Simulation summary

PdPt3Si2Y2 (P3m1) was studied in rev-vdW-DF2, where its density of states within about 0.2 eV of the Fermi energy equals 0.440 states/eV per atom.
Co3GePdSi3 (R3) was studied in GGA-PBEsol, where its density of states within about 0.2 eV of the Fermi energy equals 0.436 states/eV per atom, its Hill-averaged shear modulus GH equals 84.18 GPa, its Hill Young's modulus EH equals 222.1 GPa, its C11 equals 315.5 GPa, its C12 equals 144.7 GPa and its C13 equals 147.1 GPa.